Simulation summary

Compound & Symmetry & Case & Functional & Remark & Result \\
\hline
AgGaB$_{4}$C$_{4}$ & No. 10 & - & PET-MAD-S 1.6 (machine-learned potential) & - & bulk modulus 120 GPa \\
Pb$_{3}$Hg$_{3}$Zn$_{2}$Se$_{8}$ & No. 35 & - & PBE & - & cell volume per atom 32.2 A^3/atom \\
PbSi$_{4}$C$_{7}$ & No. 174 & - & PBE+D3(BJ) & - & mass per unit volume 4.152 g/cc; nearest-neighbor distance averaged over all atoms 1.697 Å; a-axis length 5.336 Å; lattice parameter c 6.547 Å; average nearest-neighbor distance at the 3-coordinate Pb site 2.181 Å \\
Ti2W3 & C2/m & - & MACE-MPA-0 (machine-learned potential) & - & bulk modulus 210 GPa \\
GeSnS$_{2}$Se$_{2}$ & - & free-standing 2D crystal, biaxial in-plane strain ε = -1.2% & PBEsol & - & CBM depth below vacuum 5.49 eV \\
zinc metastannate & No. 12 & +2% axial strain in the [010] direction & PBEsol & - & electron effective mass m* 0.16 m0 \\
MnCoGe & P63/mmc & - & PBE & - & cell volume per atom 12.6 A^3/atom \\
ZrMoSiGe & No. 47 & at 12 GPa & PBEsol & - & N(E) within ~0.2 eV of E$_{F}$ 0.521 states/eV per atom; average Fermi velocity 5.719 10⁵ m/s \\
GaAl$_{5}$N$_{6}$ & No. 156 & - & MACE-MPA-0 (machine-learned potential) & - & E$_{f}$ -1.30 eV per atom \\
WMoAl10 & P312 & - & revPBE & doubtful: it includes the strain energy of another functional's geometry & E$_{f}$ -0.19 eV per atom \\
CuAu-ordered InGaP2 & P-4m2 & -2% biaxial strain in the (001) plane & GFN1-xTB (tight binding) & - & cell volume per atom 23.6 A^3/atom \\
Mn3Ni3AsP2 & P-6 & - & LDA & doubtful: it includes the strain energy of another functional's geometry & E$_{f}$ -0.46 eV per atom \\
In4GaSb5 & Imm2 & -2.4% uniaxial strain along [001] & r2SCAN & - & a-axis length 4.618 Å; b-axis length 23.08 Å; lattice parameter c 6.313 Å; mass per unit volume 5.615 g/cc; nearest-neighbor distance averaged over all atoms 2.761 Å; shortest Ga–X distance (X in the first shell) 2.660 Å \\
RuNi$_{4}$Si$_{10}$ & No. 166 & - & SevenNet-0 (machine-learned potential) & - & wavenumber of the lowest-lying optical phonon at the Brillouin zone centre (negative if imaginary) 33.64 cm^-1 \\
TaNbW2 & P2/m & -1% biaxial strain in the (001) plane & PBEsol & - & cell volume per atom 16.3 A^3/atom \\
InB$_{2}$N$_{2}$P & No. 44 & - & PBEsol & - & N(E) within ~0.2 eV of E$_{F}$ 0.085 states/eV per atom \\